AlN(0001) with three F for every four top Al atoms, recoil ejection of AlF from the surface, one run with AlF recoiling as a unit at an initial 13.59 eV along the outward normal, bound to the surface by 3 Al–N bonds, its Al starting 1.67 Å below the uppermost atom, 1.00 nm² supercell at 0 K by r²SCAN molecular dynamics => kinetic energy of the AlF centre-of-mass motion normal to the surface after 7.2 fs 12.06 eV, kinetic energy of the AlF centre-of-mass motion normal to the surface after 14.85 fs 8.90 eV, kinetic energy of the AlF centre-of-mass motion normal to the surface after 23.82 fs 5.62 eV, kinetic energy of the AlF centre-of-mass motion normal to the surface after 36.22 fs 2.64 eV, kinetic energy of the AlF centre-of-mass motion normal to the surface after 55.01 fs 1.35 eV, kinetic energy of the AlF centre-of-mass motion normal to the surface after 77.46 fs 1.17 eV